Computed values

| crystal | space group | case | functional | remark | theoretical E_g (direct) [eV] | observed |
|---|---|---|---|---|---|---|
| ordered MgSe₀.₅Te₀.₅ | R3̄m | - | r2SCAN | - | 1.962 | - |
| K₂S₂O₅(010) surface | P2₁/m | 12.3 Å film | HSE06 | - | 4.556 | - |
| Cs₂BaI₄(010) surface | C2/m | 10.2 Å film | HISS | - | 4.720 | - |
| Rb₂PdH₄ | P4₂/mnm | - | HSE06 | - | 4.333 | - |
| ordered Sc₀.₅Ga₀.₅N | Cm | - | HISS | - | 3.685 | - |
| Ca₂PbSnO₆ | P2₁/c | - | r2SCAN | - | 2.067 | - |
| CuSn2GaO4 | C2/m | (100) surface, 16.9 Å film | HISS | - | 2.863 | - |
| Ga₂GeTe(110) surface | I4̄2d | 8.4 Å film | PBEsol | - | 0.919 | - |
| BaIrO₃ | P6₃mc | - | HISS | doubtful | 0.837 | BaIrO3 (9R, C2/m): optical gap 0.15 eV (single crystal, approximate, gap opening below the 180 K magnetic transition) |
| HgZn4S2Te3 | Cm | - | HISS+SOC | - | 1.512 | - |
| YHSe2 | P21/m | sheet, 1 layer | r2SCAN+D3(BJ) | - | 2.600 | - |
| Na₂ZrCl₆ | R3̄ | - | GW (G0W0@r2SCAN) | - | 6.420 | - |